[rev-vdW-DF2] bilayer of WSiGeN4 (N-Si-N-W-N-Ge-N from the bottom) on WSi2N4 sliding from AbBcBbA BcCaCcB to AbBcBbA CaAbAaC stacking, site letters run upward, cations lowercase and anions uppercase, layers constrained to equal in-plane lattice constants (remark: not checked against measurements): lattice constant = 2.933 Å, change in the electrostatic potential step (vacuum above minus below) = -303.7 mV, switchable 2D polarization (half the magnitude of the change in the vertical dipole per area) = 1.345 pC/m, peak interlayer shear stress (out of AbBcBbA BcCaCcB stacking) = 493 MPa
[optB86b-vdW] a bilayer of α-In2Se3-type In2Te3 (fourfold side up) on α-In2Se3-type In2Te3 (fourfold side down) sliding from AbBcA BaCcB to AbBcA CbAaC stacking, sites lettered from the bottom, anions in capitals (remark: not checked against measurements; a layer's own planes slip at some shifts, so it may keep its form only by symmetry): lattice constant (fixed at the lone layer's) = 4.336 Å, change in the electrostatic potential step (vacuum above minus below) = -126.2 mV, switchable 2D polarization (half the magnitude of the change in the vertical dipole per area) = 0.559 pC/m
[rev-vdW-DF2] bilayer of H-WSeTe (Te-W-Se from the bottom) on H-WSeTe (Se-W-Te from the bottom) sliding from AbA BaB to AbA CbC stacking, site order: bottom to top, uppercase = anion (remark: not checked against measurements): lattice constant (fixed at the lone layer's) = 3.414 Å